DFT results

CrMgRbCsH6 in #156 by HSE => volume 17.0 Å³/atom
V4WRu in Cmmm, (100) surface, 10.5 Å film by optB88-vdW => work function 4.87 eV
CdHg4Se2Te3 in I-4m2, (100) surface, 9.0 Å film by r²SCAN+D4 => electron affinity 4.46 eV
VMoS3Se, sulfur-site iodine (site 2 of 3) in a sheet, dopant: I, 16.7% by HSE => density of states within about 0.4 eV of the Fermi level 0.245 states/eV per atom
Cu3Ni2 in #12 by EAM (force field) => volume 11.5 Å³/atom
Al4PtSi in #123, neutral vacant platinum site, supercell size: 24 atoms, reference: pure elements by SCAN+rVV10 (remark: doubtful: it includes the strain energy of another functional's geometry) => defect formation energy 5.65 eV
CoNb in #194, (10-10) surface, 8.6 Å thick layer by GGA-PBEsol => density of states within about 0.2 eV of the Fermi level 1.285 states/eV per atom
IrCs3H6 in #225, (110) surface, 9.5 Å thick layer by HISS+SOC => ionization energy 3.98 eV